Simulation summary

At the transition-state theory on rev-vdW-DF2//r²SCAN+rVV10 (no better than guessing on published processes) level, the initial uptake of tetraisopropoxohafnium with no inhibitor on bare Cu(111) versus AlN(0001), with NH$_{2}$ on three in four of the top Al atoms and NH$_{3}$ on the rest (precursor gas at 10 Pa) (remark: this method missed its lab check on sticking probabilities; first steps on ideal surfaces, not a film's selectivity; the limits are for a further step that takes 1 s or no time; this approach missed its lab check on selectivity; uptake on AlN may be too low; uptake on Cu(111) may be too high) shows a lower limit of the common logarithm of the Cu(111)-to-AlN uptake-rate ratio at 150 °C of 5.8, a lower limit of the common logarithm of the Cu(111)-to-AlN uptake-rate ratio at 250 °C of 5.0, a lower limit of the common logarithm of the Cu(111)-to-AlN uptake-rate ratio at 350 °C of 4.5, an upper limit of the log10 uptake-rate ratio Cu(111)/AlN at 150 °C of 8.6, an upper limit of the log10 uptake-rate ratio Cu(111)/AlN at 250 °C of 8.2 and an upper limit of the log10 uptake-rate ratio Cu(111)/AlN at 350 °C of 7.2.